Calculated properties

HSE06 on r²SCAN geometries gives an In atom (bonded to 5 O; to 6 O without the defect; 2.43 Å from the defect) at an O vacancy (charge +2; the missing O was bonded to 3 In and 1 Ga; nearest metals In at 2.0 Å, Ga at 2.2 Å, In at 2.4 Å, In at 2.8 Å and Zn at 3.5 Å) in a-InGaZnO4 at a low density of 4.75 g/cm³ (remark: such values missed their lab check, which had only other elements; a learned potential made the glass; the sign means little, as η is near 1) a ¹¹⁵In nuclear quadrupole coupling constant (C_Q) of 112 MHz.